DFT results

| Formula | Space group | Case | Method | Remark | Result |
|---|---|---|---|---|---|
| hexagonal GaRhGd | P-62m, hexagonal | - | OFR2 | - | calculated energy band gap 0.00 eV |
| cubic ZnCuCoTi | F-43m, cubic | - | PBEsol | - | magnetic moment 0.05 Bohr magnetons per atom |
| monoclinic MgCa5Te5S | Cm, monoclinic | -1.5% biaxial strain in the (100) plane | PET-MAD-S 1.6+D3(BJ) (machine-learned potential) | - | mean atomic volume 28.7 Å3/atom |
| Ge2SnTe4 | C2/m | - | MS-B86bl | - | electronic density of states near the Fermi level (within about 0.2 eV) 0.403 states/eV per atom |
| orthorhombic AlGaIn2N4 | Amm2, orthorhombic | - | HSE06 | - | cell parameter a 3.314 Å; lattice parameter b 6.628 Å; unit cell dimension c 9.482 Å; density 6.098 g cm⁻³; mean NN distance 1.982 Å; minimum distance from Ga to its nearest neighbors 1.960 Å |
| hexagonal TaKSe2 | P63/mmc, hexagonal | - | r2SCAN | - | compression modulus 67 GPa |
| cubic AlFeRuTa | F-43m, cubic | - | r2SCAN | - | calculated minimum direct band gap 0.675 eV |
| tetragonal CuPbSeF | P4/nmm, tetragonal | - | PBEsol | - | E_f -1.03 eV atom⁻¹ |
| rhombohedral AlB4Sb3As2 | R3m, rhombohedral | - | PET-MAD-S 1.6 (machine-learned potential) | - | elastic stiffness c44 55.68 GPa; νH 0.237; Vickers hardness HV from an empirical formula 8.893 GPa; polycrystalline longitudinal elastic wave velocity vl 5.627 km/s; transverse wave speed cT in a polycrystalline solid 3.302 km/s; Debye temperature ΘD from the average sound velocity 415.9 K |
| infinite-layer NiYO2 | - | - | PBEsol+DMFT | - | maximum long-time d-shell magnetic moment in the paramagnetic phase 0.735 μ_B; maximum short-time (τ = 0) d-shell moment 1.071 μ_B; m*/m_band 9.786 |
| monoclinic GaAl2Fe6B6 | C2/m, monoclinic | - | PBEsol+DMFT | - | maximum long-time d-shell magnetic moment in the paramagnetic phase 0.691 μ_B; maximum short-time (τ = 0) d-shell moment 1.780 μ_B; m*/m_band 2.116 |
| hexagonal Al3NiGd3Ge2 | P-62m, hexagonal | - | MACE-MPA-0 (machine-learned potential) | - | E_f -0.74 eV atom⁻¹ |
| triclinic Pb5GeO8 | P-1, triclinic | - | HSE06 | - | calculated energy band gap 3.30 eV |
| monoclinic HgPbSrO2Cl2 | Cm, monoclinic | on the lattice of BaPbHgO2Cl2 | PBEsol | - | compression modulus 27 GPa |
| cubic Ir2Ta | Fd-3m, cubic | - | BLYP | doubtful: it includes the strain energy of another functional's geometry | E_f -0.17 eV atom⁻¹ |
| cubic Pd7Rh | Fm-3m, cubic | - | MACE-MPA-0 (machine-learned potential) | - | E_f 0.03 eV atom⁻¹ |